First-principles data

Q: What does HISS give for the B-Fe pair (B_Ga–Fe_Ga) in gallium(III) nitride (spin-polarized, total moment 4 μB at charge state +1 and 5 μB at charge state 0) (remark: may be a broken-symmetry spin state; from an extrapolated curve; such values missed their lab check)?
A: The Franck–Condon shift dFC in charge state +1, from the geometry of charge state 0 is 1.44 eV and the SHR in charge state +1, from the geometry of charge state 0 is 36.

Q: What does HISS give for C replacing La (C_La) in A-type lanthana (spin magnetic moments of 1 and 2 μB in charge states -2 and -3, respectively, metastable in charge state -3) (remark: it has rearranged away from the named sites; one charge is never the lowest (negative U); the same atoms are lower as another defect; from an extrapolated curve; such values missed their lab check)?
A: The Franck–Condon shift dFC in charge state -3, from the geometry of charge state -2 is 0.95 eV and the SHR in charge state -3, from the geometry of charge state -2 is 31.

Task: estimate the HISS result for La on Zr's site next to a vacancy of O in HfZrO4 in Pc (on the O site with 1 Hf + 2 Zr neighbours at a mean 2.11 Å, net spin 1 μB at charge +2 and 0 μB at charge +1) (remark: from an extrapolated curve; such values missed their lab check).
Answer: Franck–Condon shift dFC in charge state +2, from the geometry of charge state +1 1.34 eV and SHR in charge state +2, from the geometry of charge state +1 40

Q: What does r2SCAN meta-GGA give for Y at a substitutional site (Y_C) in carbon in Fd-3m (spin-polarized, total moment 0 μB at charge state +1 and 1 μB at charge state 0) (remark: the spin is unsure; may be a broken-symmetry spin state; such values missed their lab check)?
A: The Franck–Condon shift dFC in charge state +1, from the geometry of charge state 0 is 0.08 eV, the SHR in charge state +1, from the geometry of charge state 0 is 1.3, the 1D effective phonon energy ħΩ, charge +1, +1/0 CCD is 62 meV, the Franck–Condon shift dFC in charge state 0, from the geometry of charge state +1 is 0.08 eV, the SHR in charge state 0, from the geometry of charge state +1 is 1.3 and the 1D effective phonon energy ħΩ, charge 0, +1/0 CCD is 62 meV.

Task: estimate the HSE06 hybrid DFT result for Os replacing In (Os_In) in bixbyite indium(III) oxide in Ia-3 (In site with O coordination number 6 and average bond distance 2.19 Å, supercell moment 2 μB for charge +3, 3 μB for charge +2, metastable atomic arrangement for charge +2) (remark: such values missed their lab check).
Answer: Franck–Condon shift dFC in charge state +3, from the geometry of charge state +2 0.97 eV, SHR in charge state +3, from the geometry of charge state +2 26, 1D effective phonon energy ħΩ, charge +3, +3/+2 CCD 33 meV, Franck–Condon shift dFC in charge state +2, from the geometry of charge state +3 1.12 eV, SHR in charge state +2, from the geometry of charge state +3 29 and 1D effective phonon energy ħΩ, charge +2, +3/+2 CCD 34 meV

Q: What does HISS give for the Se-Zn pair (Se_Si–Zn_Si) in silicon (spin-polarized, total moment 1 μB at charge state +1 and 0 μB at charge state 0) (remark: such values missed their lab check)?
A: The Franck–Condon shift dFC in charge state +1, from the geometry of charge state 0 is 0.15 eV, the SHR in charge state +1, from the geometry of charge state 0 is 5.8, the 1D effective phonon energy ħΩ, charge +1, +1/0 CCD is 25 meV, the Franck–Condon shift dFC in charge state 0, from the geometry of charge state +1 is 0.19 eV, the SHR in charge state 0, from the geometry of charge state +1 is 6.4 and the 1D effective phonon energy ħΩ, charge 0, +1/0 CCD is 30 meV.

Task: estimate the HISS result for W replacing Al (W_Al) in alpha-aluminum oxide (spin-polarized, total moment 0 μB at charge state -3 and 1 μB at charge state -4) (remark: one charge is never the lowest (negative U); an unsure charge correction; a lower state was found; such values missed their lab check).
Answer: Franck–Condon shift dFC in charge state -3, from the geometry of charge state -4 1.83 eV

Task: estimate the HSE06 hybrid DFT result for H at an interstitial site (H_i) in zinc telluride (spin-polarized, total moment 0 μB at charge state +1 and 1 μB at charge state 0) (remark: one charge is never the lowest (negative U); such values missed their lab check).
Answer: Franck–Condon shift dFC in charge state +1, from the geometry of charge state 0 0.72 eV, SHR in charge state +1, from the geometry of charge state 0 36, 1D effective phonon energy ħΩ, charge +1, +1/0 CCD 20 meV, Franck–Condon shift dFC in charge state 0, from the geometry of charge state +1 0.72 eV, SHR in charge state 0, from the geometry of charge state +1 36 and 1D effective phonon energy ħΩ, charge 0, +1/0 CCD 20 meV

Q: What does HSE06 hybrid DFT give for the Hf-Mg pair (Hf_Si–Mg_Si) in beta-silicon nitride (spin-polarized, total moment 0 μB at charge state 0 and 1 μB at charge state -1) (remark: such values missed their lab check)?
A: The Franck–Condon shift dFC in charge state -1, from the geometry of charge state 0 is 3.47 eV.

Task: estimate the HSE06 hybrid DFT result for Y replacing Ti (Y_Ti) in rutile titania (spin-polarized, total moment 1 μB at charge state 0 and 0 μB at charge state -1) (remark: depends on the cell's size; from an extrapolated curve; such values missed their lab check).
Answer: Franck–Condon shift dFC in charge state 0, from the geometry of charge state -1 1.17 eV and SHR in charge state 0, from the geometry of charge state -1 32

Q: What does HSE06 hybrid DFT give for the N-O pair (N_C–O_C) in 4H-silicon carbide (C h site and C k site, spin polarization 1 μB at q=0, 0 μB at q=-1, metastable atomic arrangement at q=-1) (remark: one charge is never the lowest (negative U); such values missed their lab check)?
A: The Franck–Condon shift dFC in charge state 0, from the geometry of charge state -1 is 0.89 eV, the SHR in charge state 0, from the geometry of charge state -1 is 24, the 1D effective phonon energy ħΩ, charge 0, 0/-1 CCD is 34 meV, the Franck–Condon shift dFC in charge state -1, from the geometry of charge state 0 is 0.47 eV, the SHR in charge state -1, from the geometry of charge state 0 is 13 and the 1D effective phonon energy ħΩ, charge -1, 0/-1 CCD is 31 meV.

Task: estimate the r2SCAN meta-GGA result for interstitial F next to interstitial F in InGaZnO4 in P2/m (with its cations ordered, net spin 1 μB at charge -1 and 0 μB at charge -2, in a metastable form at charge -2) (remark: one charge is never the lowest (negative U); such values missed their lab check).
Answer: Franck–Condon shift dFC in charge state -1, from the geometry of charge state -2 0.67 eV, SHR in charge state -1, from the geometry of charge state -2 19, 1D effective phonon energy ħΩ, charge -1, -1/-2 CCD 27 meV, Franck–Condon shift dFC in charge state -2, from the geometry of charge state -1 0.89 eV, SHR in charge state -2, from the geometry of charge state -1 24 and 1D effective phonon energy ħΩ, charge -2, -1/-2 CCD 31 meV

Q: What does DD-r2SCAN give for the Ca vacancy (V_Ca) in fluorite calcium fluoride (spin-polarized, total moment 1 μB at charge state -1 and 0 μB at charge state -2) (remark: such values missed their lab check)?
A: The Franck–Condon shift dFC in charge state -1, from the geometry of charge state -2 is 2.59 eV and the Franck–Condon shift dFC in charge state -2, from the geometry of charge state -1 is 4.14 eV.

Q: What does DD-r2SCAN give for the La vacancy (V_La) in rhombohedral LAO (spin-polarized, total moment 5 μB at charge state +2 and 4 μB at charge state +1) (remark: from an extrapolated curve; such values missed their lab check)?
A: The Franck–Condon shift dFC in charge state +2, from the geometry of charge state +1 is 1.06 eV and the SHR in charge state +2, from the geometry of charge state +1 is 32.

Q: What does HISS give for the O vacancy (V_O) in rutile stannic oxide (spin-polarized, total moment 1 μB at charge state +1 and 0 μB at charge state 0) (remark: such values missed their lab check)?
A: The Franck–Condon shift dFC in charge state +1, from the geometry of charge state 0 is 1.10 eV, the SHR in charge state +1, from the geometry of charge state 0 is 40, the 1D effective phonon energy ħΩ, charge +1, +1/0 CCD is 23 meV, the Franck–Condon shift dFC in charge state 0, from the geometry of charge state +1 is 0.86 eV, the SHR in charge state 0, from the geometry of charge state +1 is 29 and the 1D effective phonon energy ħΩ, charge 0, +1/0 CCD is 23 meV.

Q: What does r2SCAN meta-GGA give for N at an interstitial site (N_i) in gallium(III) arsenide (spin-polarized, total moment 1 μB at charge state 0 and 0 μB at charge state -1) (remark: such values missed their lab check)?
A: The Franck–Condon shift dFC in charge state 0, from the geometry of charge state -1 is 0.35 eV, the SHR in charge state 0, from the geometry of charge state -1 is 36, the 1D effective phonon energy ħΩ, charge 0, 0/-1 CCD is 10 meV, the Franck–Condon shift dFC in charge state -1, from the geometry of charge state 0 is 0.42 eV, the SHR in charge state -1, from the geometry of charge state 0 is 25 and the 1D effective phonon energy ħΩ, charge -1, 0/-1 CCD is 17 meV.

Q: What does HISS give for F on O's site in alpha-quartz GeO2 in P3121 (net spin 1 μB at charge 0 and 0 μB at charge -1, in a metastable form at charge 0) (remark: one charge is never the lowest (negative U); it has rearranged away from the named sites; such values missed their lab check)?
A: The Franck–Condon shift dFC in charge state 0, from the geometry of charge state -1 is 2.63 eV and the Franck–Condon shift dFC in charge state -1, from the geometry of charge state 0 is 2.57 eV.

Q: What does r2SCAN meta-GGA give for Mo replacing Al (Mo_Al) in aluminum nitride (spin-polarized, total moment 0 μB at charge state +3 and 1 μB at charge state +2) (remark: such values missed their lab check)?
A: The Franck–Condon shift dFC in charge state +3, from the geometry of charge state +2 is 0.69 eV, the SHR in charge state +3, from the geometry of charge state +2 is 9.6, the 1D effective phonon energy ħΩ, charge +3, +3/+2 CCD is 63 meV, the Franck–Condon shift dFC in charge state +2, from the geometry of charge state +3 is 0.72 eV, the SHR in charge state +2, from the geometry of charge state +3 is 10 and the 1D effective phonon energy ħΩ, charge +2, +3/+2 CCD is 62 meV.

Q: What does HSE06 hybrid DFT give for interstitial H in cubic Y2O3 in Ia-3 (net spin 0 μB at charge +1 and 1 μB at charge 0) (remark: one charge is never the lowest (negative U); from an extrapolated curve; such values missed their lab check)?
A: The Franck–Condon shift dFC in charge state 0, from the geometry of charge state +1 is 1.27 eV and the SHR in charge state 0, from the geometry of charge state +1 is 34.

Task: estimate the HISS result for F replacing O (F_O) in cubic scandia (spin-polarized, total moment 0 μB at charge state +1 and 1 μB at charge state 0) (remark: such values missed their lab check).
Answer: Franck–Condon shift dFC in charge state +1, from the geometry of charge state 0 1.45 eV, SHR in charge state +1, from the geometry of charge state 0 30, 1D effective phonon energy ħΩ, charge +1, +1/0 CCD 44 meV, 1D effective phonon energy ħΩ, charge 0, +1/0 CCD 42 meV and full width at half maximum of the emission band at 0 K for hole capture at charge 0 0.65 eV

Q: What does DD-r2SCAN give for Nb replacing Mg (Nb_Mg) in magnesia (spin-polarized, total moment 1 μB at charge state +2 and 2 μB at charge state +1) (remark: such values missed their lab check)?
A: The Franck–Condon shift dFC in charge state +2, from the geometry of charge state +1 is 1.34 eV, the SHR in charge state +2, from the geometry of charge state +1 is 16, the 1D effective phonon energy ħΩ, charge +2, +2/+1 CCD is 82 meV, the Franck–Condon shift dFC in charge state +1, from the geometry of charge state +2 is 1.38 eV, the SHR in charge state +1, from the geometry of charge state +2 is 17 and the 1D effective phonon energy ħΩ, charge +1, +2/+1 CCD is 80 meV.

Task: estimate the r2SCAN meta-GGA result for C on O's site next to a vacancy of O in α-quartz SiO2 in P3221 (net spin 1 μB at charge -1 and 0 μB at charge -2) (remark: such values missed their lab check).
Answer: Franck–Condon shift dFC in charge state -1, from the geometry of charge state -2 1.49 eV, SHR in charge state -1, from the geometry of charge state -2 29, 1D effective phonon energy ħΩ, charge -1, -1/-2 CCD 45 meV, Franck–Condon shift dFC in charge state -2, from the geometry of charge state -1 1.45 eV, SHR in charge state -2, from the geometry of charge state -1 27 and 1D effective phonon energy ħΩ, charge -2, -1/-2 CCD 46 meV

Q: What does HISS give for a vacancy of Cd in zinc-blende CdTe in F-43m (net spin 0 μB at charge 0 and 1 μB at charge -1) (remark: one charge is never the lowest (negative U); from an extrapolated curve; such values missed their lab check)?
A: The Franck–Condon shift dFC in charge state 0, from the geometry of charge state -1 is 1.33 eV.

Task: estimate the HSE06 hybrid DFT result for Br replacing O (Br_O) in β-gallium(III) oxide (O site, CN = 3 (Ga), d_avg = 1.91 Å, M = 1 μB (q = +2), 0 μB (q = +1)) (remark: one charge is never the lowest (negative U); from an extrapolated curve; such values missed their lab check).
Answer: Franck–Condon shift dFC in charge state +2, from the geometry of charge state +1 0.94 eV and SHR in charge state +2, from the geometry of charge state +1 29